According to r²SCAN ΔSCF on r²SCAN+rVV10 geometries, a surface Al atom (bonded to 6 Ni and 2 Al, and to C and Al of the adsorbate; 0.3 Å above the adsorbate-free surface's top heavy atom) beside intact adsorbed AlEt3 on bare NiAl(110) (coverage 1.08 per nm²) (remark: its lab check passed, but had no case like this; its calibration, in a metal, may not carry over) has an Al 2p3/2 binding energy (referenced to the Fermi level, calibrated to one measured line) of 72.62 eV. At the HSE06 on r²SCAN+rVV10 geometries level, t-Hf₀.₅Zr₀.₅O₂:Ga (P42/nmc) with 12.5% Ga on the cation sublattice and 3.12% charge-compensating V_O on the O sublattice (σ = 0, single SQS configuration, Hf₁₄Zr₁₄Ga₄O₆₂) (remark: not checked against measurements; the tetragonal cell is distorted, and is tetragonal only on average) shows a theoretical band gap (counting any defect levels) of 5.4 eV. According to r²SCAN with a full core hole, an O atom (neighbours Ga at 1.97 Å (which has 6 O), In at 2.10 Å (6 O), In at 2.11 Å (6 O), In at 2.40 Å (5 O)) in amorphous multicomponent oxide with In, Ga and Zn cations in a mole ratio of 5:1:3 (no defects, quench #4, broadening = 1 eV, energy calibrated to expt. ZnO peak) (remark: such values missed their lab check; a learned potential made the glass) has an O K-edge XANES onset energy at σ = 0.25 Mb of 531.96 eV, a spectral centroid E_c of the oxygen K-edge absorption in the range 528 to 548 eV of 538.59 eV, an O K-edge XAS peak position (1st of 2 peaks) of 534.2 eV and an O K-edge absorption peak energy (2nd of 2 peaks) of 538.8 eV. According to DFT (r2SCAN), polar orthorhombic (Pca21) ZrO2 with Y on 6.25% of the cation sites and compensating vacancies on 1.56% of the O sites (clamped to the polar phase's (111) plane at +1% biaxial strain, in its own lowest orientation, one quasi-random Zr30Y2O63 cell) (remark: not checked against measurements) has a film energy relative to the polar orthorhombic phase (Pca2_1) film of 0.0 meV per formula unit.